First-principles data

Li2PdSb (F-43m, No. 216) by PBEsol → density of electronic states g(E) within roughly 0.4 eV on either side of the Fermi level 0.305 states/eV per atom
(110) ZrNbRu2 surface (Fm-3m, No. 225), 4.5 Å film by r2SCAN → vacuum work function 4.05 eV
(100) U2Ni2Sn surface (P4/mbm, No. 127), 13.3 Å film by PET-OMat-S (machine-learned potential) → specific surface energy 1.51 J m-2
Sc2RhGeSi (C2/m, No. 12) by vdW-DF3-opt2 → density of electronic states g(E) within roughly 0.4 eV on either side of the Fermi level 0.585 states/eV per atom